{"compound": "Li2Mn2GaTe5", "space_group": "P1, no. 1", "method": "r2SCAN meta-GGA", "net magnetic moment μ [μ_B/atom]": 0.90}
{"compound": "Ni3O4(OH)2", "space_group": "P-1, no. 2", "method": "r2SCAN meta-GGA", "formation energy per atom [eV atom⁻¹]": -0.98}
{"compound": "MnMo2O6", "space_group": "Pnnm, no. 58", "method": "r²SCAN+U", "volumetric mass density [g/cm^3]": 5.53, "ΔE vs. competing phases [meV/atom]": 36}
{"compound": "Co2VGe", "space_group": "Fm-3m, no. 225", "method": "r2SCAN meta-GGA", "volumetric mass density [g/cm^3]": 8.55, "atomisation energy per atom [eV atom⁻¹]": 4.74, "total density of states (TDOS) at EF [per eV per atom]": 0.729}
{"compound": "CsCuCrF6", "space_group": "P4_1, no. 76", "method": "r2SCAN meta-GGA", "mean atomic volume [Å3/atom]": 15.3}
{"compound": "MnPtI6", "space_group": "R-3", "method": "r²SCAN+U+rVV10", "formation energy per atom [eV atom⁻¹]": -0.33}
{"compound": "TiIrSn", "space_group": "F-43m", "method": "DFT (PBE)", "formation energy per atom [eV atom⁻¹]": -0.56}
{"compound": "CuSi2N3", "space_group": "Cmc2_1, no. 36", "method": "r²SCANh", "computed band-gap energy [eV]": 3.07}